Calculated properties

Compound	Case	Theory	Remark	Maxwellian-averaged ionization rate coefficient at an electron temperature of 2 eV [m³/s]	Maxwellian-averaged ionization rate coefficient at an electron temperature of 3 eV [m³/s]	Maxwellian-averaged ionization rate coefficient at an electron temperature of 5 eV [m³/s]	Maxwellian-averaged ionization rate coefficient at an electron temperature of 10 eV [m³/s]
gaseous ZnMe(GeH3)	name: (germyl)(methyl)zinc	binary-encounter-Bethe (BEB) theory on G0W0 levels//ωB97X-D3(BJ)	not checked against measurements	4.1e-16	3.1e-15	1.9e-14	8.9e-14